Computed values

We ran HSEsol on Ta₃Te (Pm3̄n) and found that its density of states within about 0.2 eV of the Fermi level is 0.426 states/eV per atom.
When Al₂STe₂ (Imm2) (lattice parameters set to Ga₂STe₂ values) is calculated with HISS, the calculated smallest direct gap is 3.734 eV.
When Na₂Mg₂PSb (P4mm) is calculated with r2SCAN, the energy of formation is -0.68 eV/atom.
We ran r2SCAN on In₂AuAg (Fm3̄m) and found that its density of states within about 0.2 eV of the Fermi level is 0.374 states/eV per atom, its Drude plasma energy (mean over directions) is 8.725 eV and its resistivity times mean free path, ρλ (mean over directions) is 8.351 10⁻¹⁶ Ω m².
We ran HSE06 on Si₅GeSn₄ (R3m) (P = 4 GPa) and found that its calculated smallest direct gap is 0.361 eV.
When SrCd₂Bi₂ (C2/m) (lattice parameters set to SrZn₂Bi₂ values) is calculated with r2SCAN+SOC, the density of states within about 0.2 eV of the Fermi level is 0.025 states/eV per atom.
When VAu (P4/nmm) is calculated with HSE06, the density of states within about 0.2 eV of the Fermi level is 0.485 states/eV per atom, the spin polarisation near the Fermi level is 16.51 % and the largest spin moment on one atom is 1.040 μB.
We ran PBEsol on In₃Al₂P₂Sb₃ (R3m) (biaxial ε_∥ = -3%, (0001) plane) and found that its volume is 27.4 Å³/atom.
We ran rVV10 on VWSe2Te2 (P3m1) and found that its bulk modulus is 43 GPa.
When Li₂H₄O₂BrI (Pmm2) (ε = +1% along [001], all other strain components zero) is calculated with evGW@r2SCAN, the calculated smallest direct gap is 7.155 eV.
We ran optPBE-vdW on Ba₂PoTe (P4/mmm) and found that its energy of mixing from BaPo and BaTe in the Fm-3m structure is 3.511 meV/atom.
We ran PBEsol on CdZn₂S₃ (P3m1) (biaxial ε_∥ = +1.6%, (112̄0) plane) and found that its lowest optical phonon at the zone centre (negative if imaginary) is 49.67 cm⁻¹, its mean lattice thermal conductivity at 300 K is 10.38 W/(m K), its lattice thermal conductivity across the c axis at 300 K is 10.71 W/(m K), its lattice thermal conductivity along the c axis at 300 K is 9.723 W/(m K) and its mean lattice thermal conductivity at 300 K with a single isotope of each element is 10.90 W/(m K).
We ran PBEsol on ScTiZr₆Cu₄ (I4mm) and found that its volume is 18.1 Å³/atom.
When Hg₆S₅Se (P31m) is calculated with Stillinger-Weber (force field), the volume is 25.6 Å³/atom.
We ran AM05 on InGaNBi (P3m1) and found that its volume is 22.6 Å³/atom.
When RbLi₂SbBr₆ (R3̄) is calculated with DSH, the calculated band gap is 4.97 eV.